Computed values

Q: What does r2SCAN+U give for Cu2MgF6 [Pnnm]?
A: The average volume per atom is 11.8 Å^3/atom.

Q: What does r2SCAN give for YAu4GaAl2 [R-3m]?
A: The Fermi-level density of states is 0.29 per eV per atom.